Simulation summary

Q: What does transition-state theory on r2SCAN+rVV10 give for one Ne atom in amorphous Al2SiO5 (remark: not checked against measurements; a learned potential made the glass; uncertain by an order of magnitude or more; a real film may be far more permeable)?
A: The log10 of the permeability in mol/(m s Pa) (dilute gas, 25 °C, median over 5 cells) is -41.6, the log10 of the permeability in mol/(m s Pa) (dilute gas, 200 °C, median over 5 cells) is -31.4, the log10 of the permeability in mol/(m s Pa) (dilute gas, 400 °C, median over 5 cells) is -26.2 and the log10 of the permeability in mol/(m s Pa) (dilute gas, 900 °C, median over 5 cells) is -21.0.

Q: What does transition-state theory on r2SCAN+rVV10 give for one NH3 molecule in BSG oxide with a 4:15 B-to-Si atomic ratio (simulation cell Si30B8O72) (at one cell's bottleneck, in a ring of 7 Si, 1 B and 8 O atoms, centred 2.19 Å from the nearest atom of the undisturbed glass, closest contact H to O 2.04 Å) (remark: not checked against measurements; the glass is a bond-switching model; may hold only below about 10^-2 Pa; a lower path may be missing; uncertain by an order of magnitude or more; a real film may be far more permeable)?
A: The log10 of the permeability in mol/(m s Pa) (that cell's, dilute gas, 25 °C) is -31.8.

Task: estimate the transition-state theory on r2SCAN+rVV10 result for one Ne atom in a-ZnSnO3 (at one cell's bottleneck, in a ring of 2 Sn, 4 Zn and 6 O atoms, centred 1.44 Å from the nearest atom of the undisturbed glass, closest contact Ne to O 2.18 Å) (remark: not checked against measurements; a learned potential made the glass; bonds of the glass change; uncertain by an order of magnitude or more; a real film may be far more permeable).
Answer: log10 of the permeability in mol/(m s Pa) (that cell's, dilute gas, 25 °C) -57.5, log10 of the permeability in mol/(m s Pa) (that cell's, dilute gas, 200 °C) -41.4 and log10 of the permeability in mol/(m s Pa) (that cell's, dilute gas, 400 °C) -33.3

Q: What does transition-state theory on r2SCAN+rVV10 give for one H2O molecule in amorphous ZrSiO4 (at one cell's bottleneck, in a ring of 2 Zr, 4 Si and 6 O atoms, centred 2.05 Å from the nearest atom of the undisturbed glass, closest contact H to O 1.90 Å) (remark: not checked against measurements; a learned potential made the glass; bonds of the glass change; may hold only below about 10^-7 Pa; for the intact gas, which may also react with the glass; one of the path's saddles is unconfirmed, so the barrier may be too low; a lower path may be missing; uncertain by an order of magnitude or more; a real film may be far more permeable)?
A: The log10 of the permeability in mol/(m s Pa) (that cell's, dilute gas, 25 °C) is -21.9.

Q: What does transition-state theory on r2SCAN on r2SCAN+rVV10 geometries give for one H2 molecule in a-Na2Si2O5 (remark: not checked against measurements; a learned potential made the glass; uncertain by an order of magnitude or more; a real film may be far more permeable; in some cells the top is approximate, as no saddle converged, or one of the path's saddles is unconfirmed, so the barrier may be too low, or a lower path may be missing)?
A: The log10 of the permeability in mol/(m s Pa) (dilute gas, 25 °C, median over 5 cells) is -27.0, the log10 of the permeability in mol/(m s Pa) (dilute gas, 200 °C, median over 5 cells) is -22.0 and the log10 of the permeability in mol/(m s Pa) (dilute gas, 400 °C, median over 5 cells) is -19.4.

Q: What does transition-state theory on r2SCAN+rVV10 give for one Ar atom in a-Y2Si2O7 (remark: not checked against measurements; a learned potential made the glass; uncertain by an order of magnitude or more; a real film may be far more permeable; in some cells one of the path's saddles is unconfirmed, so the barrier may be too low, or a lower path may be missing)?
A: The log10 of the permeability in mol/(m s Pa) (dilute gas, 25 °C, median over 5 cells) is -78.0, the log10 of the permeability in mol/(m s Pa) (dilute gas, 200 °C, median over 5 cells) is -54.4, the log10 of the permeability in mol/(m s Pa) (dilute gas, 400 °C, median over 5 cells) is -42.5 and the log10 of the permeability in mol/(m s Pa) (dilute gas, 900 °C, median over 5 cells) is -30.4.

Task: estimate the transition-state theory on r2SCAN+rVV10 result for one NO molecule in a-TiSi2O6 (at one cell's bottleneck, in a ring of 3 Ti, 4 Si and 7 O atoms, centred 2.12 Å from the nearest atom of the undisturbed glass, closest contact O to O 2.47 Å) (remark: not checked against measurements; a learned potential made the glass; the search can miss sites where the gas takes an electron or reacts; may hold only below about 10^5 Pa; the top is approximate, as no saddle converged; uncertain by an order of magnitude or more; a real film may be far more permeable).
Answer: log10 of the permeability in mol/(m s Pa) (that cell's, dilute gas, 25 °C) -29.2

Task: estimate the transition-state theory on r2SCAN+rVV10 result for one HF molecule in amorphous GeS2 (at one cell's bottleneck, centred 2.37 Å from the nearest atom of the undisturbed glass, closest contact H to S 2.02 Å) (remark: not checked against measurements; a learned potential made the glass; uncertain by an order of magnitude or more; a real film may be far more permeable).
Answer: log10 of the permeability in mol/(m s Pa) (that cell's, dilute gas, 200 °C) -14.0 and log10 of the permeability in mol/(m s Pa) (that cell's, dilute gas, 400 °C) -14.2

Q: What does transition-state theory on PBE0-D3(BJ) on r2SCAN+rVV10 geometries give for one He atom in amorphous SnO2 (remark: not checked against measurements; a learned potential made the glass; uncertain by an order of magnitude or more; a real film may be far more permeable)?
A: The log10 of the permeability in mol/(m s Pa) (dilute gas, 25 °C, median over 5 cells) is -43.1, the log10 of the permeability in mol/(m s Pa) (dilute gas, 200 °C, median over 5 cells) is -32.0 and the log10 of the permeability in mol/(m s Pa) (dilute gas, 400 °C, median over 5 cells) is -26.4.

Task: estimate the transition-state theory on PBE0-D3(BJ) on r2SCAN+rVV10 geometries result for one He atom in x = 1.75 composition of a-SiOₓ modeled by Si40O70 (remark: not checked against measurements; the glass is a bond-switching model; uncertain by an order of magnitude or more; a real film may be far more permeable).
Answer: log10 of the permeability in mol/(m s Pa) (dilute gas, 25 °C, median over 5 cells) -17.3, log10 of the permeability in mol/(m s Pa) (dilute gas, 200 °C, median over 5 cells) -15.8, log10 of the permeability in mol/(m s Pa) (dilute gas, 400 °C, median over 5 cells) -15.0 and log10 of the permeability in mol/(m s Pa) (dilute gas, 900 °C, median over 5 cells) -14.2

Task: estimate the transition-state theory on r2SCAN+rVV10 result for one H2 molecule in amorphous As2Se3 (remark: not checked against measurements; a learned potential made the glass; uncertain by an order of magnitude or more; a real film may be far more permeable; in some cells a lower path may be missing, or the top is approximate, as no saddle converged).
Answer: log10 of the permeability in mol/(m s Pa) (dilute gas, 25 °C, median over 5 cells) -22.8, log10 of the permeability in mol/(m s Pa) (dilute gas, 200 °C, median over 5 cells) -19.0 and log10 of the permeability in mol/(m s Pa) (dilute gas, 400 °C, median over 5 cells) -17.1